Calculated properties

Formula	Symmetry	System	Theory	Remark	Result
Ruddlesden-Popper Sr₅Ti₄O₁₃ with Ti-site Zr substitution (x = 1/2 per formula unit)	-	stress-free, space group C2, the ideal Ruddlesden-Popper cell's axes a ≤ b	DFT (LDA)	not checked against measurements	lattice constant a 3.865 Å; lattice constant b 3.865 Å; lattice constant c 35.823 Å; volume per formula unit 267.55 Å³; mean bond angle at the anions that join octahedra 172.6 degrees
planar-constrained hexagonal h-Zn₀.₆₇Mg₀.₃₃O doped with Y on 12.5% of cation sites and charge-balanced by 6.25% cation vacancies	-	stress-free, one quasi-random Zn23Mg16Y6O48 cell	r2SCAN+rVV10	-	effective coordination number of O 4.3; mean bond length of O 2.052 Å
fluorinated monoclinic HfO2(001), with 7.6 bridging F per nm², then modified (O replaced by 2 F: 0.9 per nm²)	-	recoil ejection of HfF3 from the surface, kick along the outward normal to the group HfF3 as a whole with ligands that it shared with its neighbours, which has 4 Hf-O and 3 F-Hf bonds to the surface and whose Hf lies 2.30 Å below the highest atom, 1.06 nm² cell at 0 K, one trajectory after a recoil of 23.94 eV, the departing fragment being the kicked atoms with any ligands that hung on them, less any that have broken away	r2SCAN molecular dynamics	may be off, as the trajectory didn't conserve energy well	magnetic moment within the departing fragment's atomic spheres (at 109.7 fs) 0.00 μB; magnetic moment within the departing fragment's atomic spheres (at 132.56 fs) 0.00 μB; magnetic moment within the departing fragment's atomic spheres (at 155.92 fs) 0.00 μB; magnetic moment within the departing fragment's atomic spheres (at 183.44 fs) 0.00 μB; magnetic moment within the departing fragment's atomic spheres (at 214.03 fs) 0.00 μB; magnetic moment within the departing fragment's atomic spheres (at 246.94 fs) 0.00 μB
H diffusion along the coincidence interface of Cu(111) with β-Si3N4(0001)	-	matched at 9:1 surface cells, rotated by 0°, Si3N4 strained by -0.3% and -0.3%	DFT-PBEsol	the same calculation in r2SCAN missed its lab check; an idealized interface	segregation energy from its most stable site in bulk Cu (negative if bound) -0.38 eV
reaction Ti(CH3)2(Cp)* → Ti(CH3)(Cp)* + CH3* on Si/Ti-terminated C54-TiSi2(131) (axes a < b < c)	-	-	r2SCAN+rVV10//rev-vdW-DF2	the same calculation in rev-vdW-DF2 missed its lab check	activation barrier from the adsorbed reactant 0.04 eV
a-In–Ga–Zn–O with cation ratio In:Ga:Zn = 3:2:1	-	In atom (with a share of the trapped electrons; neighbours O at 2.08, 2.28, 2.34 and 2.40 Å; nearest metal Ga at 2.79 Å; 4.92 Å from the defect) at interstitial H (charge -1; as a hydroxyl; nearest metals Ga at 2.3 Å, Ga at 2.6 Å, Zn at 2.6 Å, Ga at 2.7 Å and In at 2.9 Å)	DFT-r2SCAN	such values missed their lab check, which had only other elements; a learned potential made the glass; it may ionize in a larger cell; metals trap two of the electrons, and in HSE06 such forms are almost never as stable as charge +1	quadrupole coupling C_Q of ¹¹⁵In -300 MHz; field-gradient asymmetry η 0.62
amorphous gallium zinc oxide with an atomic Ga:Zn ratio of 2:1	-	O atom (neighbours Ga at 1.81 Å (which has 4 O), Zn at 1.91 Å (4 O), Zn at 1.94 Å (4 O)), defect-free, quenched sample 1, 1 eV broadening, energy scale calibrated to ZnO's measured peak	r2SCAN with half a core hole	such values missed their lab check; a learned potential made the glass	onset of the O K-edge absorption (where the cross-section reaches 0.25 Mb) 532.42 eV; centroid of the O K-edge absorption (over 528 to 548 eV) 539.14 eV; peak energy of the O K-edge absorption (1st of 2 peaks) 536.8 eV; peak energy of the O K-edge absorption (2nd of 2 peaks) 545.5 eV
bare (111) slab of bixbyite-phase Y₂O₃	-	surface O atom (bonded to H and 3 Y; 0.2 Å above the adsorbate-free surface's top heavy atom) beside reacted EtOH (split into C2H5O (on Y) and H (on O)), coverage 0.52 per nm²	r2SCAN ΔSCF on r2SCAN+rVV10 geometries	its lab check passed, but had no case like this; other products may be lower	core-level O 1s binding energy (from the vacuum level of the adsorbate-free surface, calibrated to one measured line) 536.50 eV; core-level O 1s binding-energy shift (relative to the substrate's own line) 2.69 eV; initial-state part of the O 1s shift (relative to the substrate's own line) 1.32 eV; final-state (screening) part of the O 1s shift (relative to the substrate's own line) 1.37 eV
the aqueous reaction SiF3(SiH2CH3) + H2O → SiH3(CH3) + SiF3(OH)	-	undissociated molecules at 1 mol/L in pure water, no explicit solvent	LC-ωPBE-D3(BJ)/SMD//B3LYP-D4	checked against only a few measurements	Gibbs energy of reaction at 25 °C -104.7 kJ/mol
alpha-AlF₃	R3̄c	C replacing Al (C_{Al})	DFT-HSE06	-	distance from the C atom to its nearest neighbour, F (charge -5) 1.60 Å; displacement of the C atom from the lattice site (charge -5) 1.85 Å
O vacancy with added H near the amorphous HfO₂/amorphous InGaZnO₄ interface	-	0.8 Å into the amorphous InGaZnO4 from interface 1	HISS	one site in one model; a nearby site is lower; a lower state of another sort isn't counted; includes a wider rearrangement of the stack; a lower structure may be missing; the passivant doesn't stay bonded at the defect; not checked against measurements	binding energy (positive if bound) relative to a free H atom (charge +2 before and after) 0.33 eV; binding energy (positive if bound) relative to a free H atom (Fermi level at the VBM of amorphous InGaZnO4) 6.52 eV; binding energy (positive if bound) relative to a free H atom (Fermi level at mid-gap of amorphous InGaZnO4) 4.75 eV; binding energy (positive if bound) relative to a free H atom (Fermi level at the CBM of amorphous InGaZnO4) 2.97 eV
an extra Ga atom in amorphous Ga2O3	-	Fermi level at mid-gap	DFT-r2SCAN	not checked against measurements; a learned potential made the glass	most stable charge state 3 e
SiGe (F-43m) at a substitutional V doping level of 3.7×10²⁰ cm⁻³ (Ge-site dopant fraction x = 1.56%)	-	ordered alloy, periodic array of neutral dopants, at the undoped r2SCAN lattice, no spin-orbit coupling	LAK on r2SCAN geometries	not checked against measurements	Fermi level below the valence band edge (undoped host with as many holes in jellium) 0.187 eV
a-In–Ga–Zn–O with cation ratio In:Ga:Zn = 2:3:1	-	Ga atom (bonded to 5 O; 3.90 Å from the defect) at interstitial H (charge -1; as H on metal; nearest metals Ga at 1.9 Å, Ga at 2.0 Å, In at 2.0 Å, Zn at 2.6 Å and In at 3.3 Å)	HSE06 on r2SCAN geometries	such values missed their lab check; a learned potential made the glass; usually not the lowest form at this charge	quadrupole coupling C_Q of ⁷¹Ga 20.7 MHz
a shorted capacitor of polar (Pca21) ZrO2 (001) between W(110) electrodes	-	8 cation planes thick, bcc W strained to fit the film, abrupt single-domain model, polarization counted from cubic fluorite, with 1/2 F added for each outermost cation at its top interface, polarized away from the top interface	PBEsol on r2SCAN+rVV10 geometries	not checked against measurements	shift of the top interface's electron barrier from the stoichiometric interface's -0.26 eV
amorphous indium gallium oxide with an atomic In:Ga ratio of 1:1	-	Ga atom (bonded to 4 O; 3.20 Å from the defect) at an O vacancy holding one H (charge -1; as H on metal; the missing O was bonded to 2 In and 1 Ga; nearest metals Ga at 1.5 Å, In at 1.8 Å, In at 2.3 Å, Ga at 3.0 Å and Ga at 3.3 Å)	HSE06 on r2SCAN geometries	such values missed their lab check; a learned potential made the glass; it may ionize in a larger cell; metals trap two of the electrons, and in HSE06 such forms are almost never as stable as charge +1	quadrupole coupling C_Q of ⁷¹Ga 24.2 MHz